{"formula": "Si", "sg": "No. 227", "case": "ordered alloy with indium at a site fraction x = 1/16 on the silicon sublattice, electrically neutral F-43m cell of Si15In, shear loading along [11-2] on (111), fully relaxed apart from the imposed shear", "xc": "DFT (r2SCAN)", "shear stress (true) at 21% applied shear strain [GPa]": 6.52, "shear stress (true) at 24.5% applied shear strain [GPa]": 6.94, "shear stress (true) at 28% applied shear strain [GPa]": 7.33, "shear stress (true) at 31.5% applied shear strain [GPa]": 7.52, "shear stress (true) at 35% applied shear strain [GPa]": 7.44, "shear stress (true) at 38.5% applied shear strain [GPa]": 7.43}